Computed values

We ran rev-vdW-DF2 on a 2D slab of BiSnSbTe4 [P21/m] (1-layer slab) and found that its electron affinity is 4.49 eV.